First-principles data

A (10-10)-cut slab of Ti$_{6}$CuTe$_{2}$ (~12 Å thick, indexed on the ordered crystal's axes, outermost Ti replaced by Hf) was studied in LDA (remark: doubtful), where its work function equals 3.6 eV.

A (100)-cut slab of Sc$_{4}$GeS$_{3}$ (approximately 8 Å thick) was studied in LDA, where its work function equals 3.5 eV.

Within LDA+SOC, ScZrP$_{2}$(110) (No. 123) (5.2 Å slab) (remark: doubtful) is found to have a work function of 4.1 eV.

An As$_\text{Se}$ center (next to 1 Mo and 2 Ti) in a sheet of TiMoSe$_{4}$ (4.17% As doping) was studied in LDA, where its work function equals 5.8 eV.

A two-dimensional structure of TaW$_{2}$SnS$_{8}$ (No. 8) (2-layer) was studied in mBEEF, where its work function equals 6.2 eV.

Within r2SCAN+SOC, Y$_{3}$PdZn$_{2}$(110) (No. 123) (9.9 Å slab) is found to have a work function of 3.3 eV.

Within r²SCAN, the (110) surface of YScAgZn (F-43m) (7.3 Å film) is found to have a work function of 3.6 eV.

Within PBEsol, YMnFeSi$_{2}$(100) (No. 119) (5.8 Å slab) is found to have a work function of 4.0 eV.